{"formula": "CdSeO3", "sg": "Pnma", "xc": "r2SCAN+rVV10", "calculated band gap Eg [eV]": 3.81}
{"formula": "InSe3", "sg": "P1", "xc": "Boltzmann equation in r2SCAN+rVV10", "wave-like tunneling fraction of the lattice thermal conductivity at room temperature from the Boltzmann transport equation with r2SCAN [%]": 5.25, "κL anisotropy (max/min) at room temperature from the r²SCAN phonon BTE": 4.04, "lowest directional κL at room temperature (r2SCAN, phonon BTE) [W/m-K]": 0.51, "average phonon broadening relative to mode frequency at room temperature from the BTE with the r2SCAN functional [%]": 2.21}
{"formula": "La4Co3O9", "sg": "Pnma", "xc": "r2SCAN+U", "density [g/cm³]": 6.57, "energy above the convex hull of competing phases [meV atom⁻¹]": 20}
{"formula": "CaMgGeO4", "sg": "Pnma", "xc": "AMSET without the carriers' screening of phonons (r2SCAN's bands fitted to HSE06's, with spin-orbit coupling)", "polar optical phonon (POP) fraction of intrinsic hole scattering at room temperature [%]": 92, "thermoelectric power factor (PF) anisotropy ratio, best/worst axis, with hole doping optimized for the best axis (AMSET, T = 300 K)": 1.5, "maximum p-type power factor along the best axis at room temperature from AMSET [μW/(cm K²)]": 2.7, "AMSET-predicted p-type electrical conductivity at a carrier density of 10¹⁹ cm⁻³ and T = 300 K [S/cm]": 3, "μp from AMSET at room temperature and 10¹⁹ holes/cm³ [cm2/V·s]": 2}
{"formula": "ZrSnO3", "sg": "R-3", "case": "start: r²SCAN, carriers: holes", "xc": "G₀W₀@r2SCAN", "minimum directional hole effective mass (G₀W₀) [m_0]": 0.54, "hole mass mh at the G_0W_0 level (max. over directions) [m_0]": 0.57, "assured DOS mass md* for holes from G₀W₀ [m_0]": 0.55, "G0W0 Fermi surface complexity factor for holes": 1.0, "assured p-type complexity factor calculated with G0W0": 1.0}
{"formula": "In4SbTe3(101) surface", "sg": "I4/mmm", "xc": "r2SCAN+rVV10", "work function [eV]": 4.41}
{"formula": "MgCr2Te4", "sg": "Fd-3m", "xc": "DFT (r2SCAN)", "modulus of elasticity in shear [GPa]": 23, "Young's modulus [GPa]": 59}
{"formula": "Nb2Si", "sg": "I4/mcm", "xc": "r2SCAN, from the optical spectrum", "conduction-electron plasma energy [eV]": 3.41}
{"formula": "moganite (SiO2)", "xc": "DFT (r2SCAN)", "r2SCAN phonon thermal conductivity in the a direction at room temperature from Boltzmann transport theory [W/m-K]": 7.33, "κ_lat,b (300 K, BTE, r2SCAN) [W/m-K]": 3.57, "c-axis lattice thermal conductivity at room temperature from the Boltzmann transport equation with r2SCAN [W/m-K]": 6.49, "thermal-conductivity-weighted median phonon mean free path at room temperature from r2SCAN BTE calculations [nm]": 9.0, "direction-averaged phonon thermal conductivity of the isotopically pure crystal at room temperature from the Boltzmann transport equation with r2SCAN [W/m-K]": 5.88, "relative weight of four-phonon processes in the scattering of heat-conducting phonons at room temperature (r2SCAN Boltzmann transport) [%]": 24.4, "experiment": "SiO2 (low quartz, P3121): thermal conductivity = 10 W/(m K) (single crystal, along c, 298 K); SiO2 (α-quartz, P3121): thermal conductivity = 6.8 W/(m K) (single crystal, in the basal plane, 273 K)"}
{"formula": "Ba2La2Se5", "sg": "Cmcm", "xc": "r2SCAN+rVV10", "modulus of elasticity in shear [GPa]": 18, "Young's modulus [GPa]": 48}
{"formula": "CaAl2Si6O16", "sg": "P1", "xc": "r2SCAN, of the electrons alone, at long wavelengths", "linear birefringence": 0.012, "refraction index": 1.547}
{"formula": "ScInTe3", "sg": "Cmc21", "xc": "HSE06+D3", "V/N [Å³ per atom]": 29.9}
{"formula": "BiGa2Se4", "sg": "P4/nnc", "case": "(101) surface", "xc": "r2SCAN+rVV10", "E_surf [J/m2]": 0.45}
{"formula": "Li4ThGe2", "sg": "P42/mnm", "xc": "DFT (r2SCAN)", "enthalpy of formation [eV per atom]": -0.53}
{"formula": "Pr3AsSe2(103) surface", "sg": "Immm", "xc": "DFT (r2SCAN)", "E_surf [J/m2]": 0.61}
{"formula": "SnSbTe3", "sg": "P21/m", "xc": "r2SCAN+rVV10", "magnetic moment [μB per atom]": 0.00}